Calculated properties

At the DFT-r2SCAN level, VCrRuGa (F-43m) shows a plasma energy ħω_p of 3.42 eV, an rms Fermi velocity ⟨v_F²⟩^(1/2) of 3.16 ×10⁵ m/s, a ρλ of 14.9 ×10⁻¹⁶ Ω m² and a charge-current spin polarization P_j of -86 %.
At the DFT-r2SCAN level, CaGaIr (Pnma) shows a computed energy gap including spin-orbit interaction of 0.00 eV.
At the DFT-r2SCAN level, AgAu5Sb6 (C2/m) shows a bulk modulus B_0 of 85 GPa.
At the DFT-HSE06 level, pseudowollastonite (calcium metasilicate) (C2/c) shows a computed direct gap E_g^dir of 6.54 eV and a computed energy gap including spin-orbit interaction of 6.54 eV.
At the DFT-r2SCAN level, Cr6V2W (R-3) shows a magnetic moment of 0.00 Bohr magnetons per atom.
At the r2SCAN+U level, Ca2MoO6Ti (P21/c) shows a formation enthalpy of -3.04 eV per atom.
At the DFT-r2SCAN level, Ti3PdN (Cmcm) shows an average Ti Bader charge of 1.31 e, an average Pd Bader charge of -1.98 e and an average N Bader charge of -1.95 e.
According to r2SCAN+U, MgFeV(P2O7)2 (P1) has an effective valence band density of states (300 K) of 9.2e+20 cm^-3, an E(VB) − E(VB−1) in the spin channel of the valence-band maximum of 0.03 eV and an absolute energy difference between the majority- and minority-spin VBMs of 1.65 eV.
According to DFT-r2SCAN, Ba2LaO6Sb (Fm-3m) has a splitting of the top two valence bands of 0.00 eV.
At the DFT-r2SCAN level, Mg2Pd3Sc3 (Immm) shows a volume-normalized absorption cross section of a small nanosphere in water (400–700 nm) of 33 μm²/μm³ and a volume-normalized absorption cross section of a small nanosphere in water (700–1350 nm) of 4.9 μm²/μm³.
At the r2SCAN+rVV10 level, HInSSe (Cmc21) shows an electron effective mass of 0.36 m_0.
According to DFT-r2SCAN, CuNi4 (Immm) has an interband imaginary permittivity ε″ at 0.5 eV of 95, an interband imaginary permittivity ε″ at 0.75 eV of 62, an interband imaginary permittivity ε″ at 1 eV of 37, an interband imaginary permittivity ε″ at 1.25 eV of 31, an interband imaginary permittivity ε″ at 1.5 eV of 25 and an interband imaginary permittivity ε″ at 2 eV of 19.
At the DFT-r2SCAN level, S2TiV (Pmma) shows an avg. Bader vol. (Ti) of 10.3 Å3, an avg. Bader vol. (V) of 10.6 Å3 and an avg. Bader vol. (S) of 21.1 Å3.
At the DFT-r2SCAN level, Sc2Rh5Sb (Pbam) shows a plasma energy ħω_p of 2.95 eV, an rms Fermi velocity ⟨v_F²⟩^(1/2) of 3.13 ×10⁵ m/s, a ρλ of 19.2 ×10⁻¹⁶ Ω m², a minimum unscreened plasma frequency of 2.50 eV, a largest principal plasma frequency of 3.38 eV and a ρλ along the most favorable axis of 15.5 ×10⁻¹⁶ Ω m².
According to DFT-HSE06, N4Sr3U (P2/c) has a computed bandgap of 2.58 eV.
At the DFT-HSE06 level, Br6H8N2Pd (Fm-3m) shows a computed bandgap of 1.18 eV.